Within r2SCAN, GaLiCs2Cl6 [P-3m1, no. 164] is found to have a ΔEf of -1.93 eV/atom.
Within HSE06, RhAgSe2 [R3m, no. 160] is found to have a ΔEf of -0.48 eV/atom.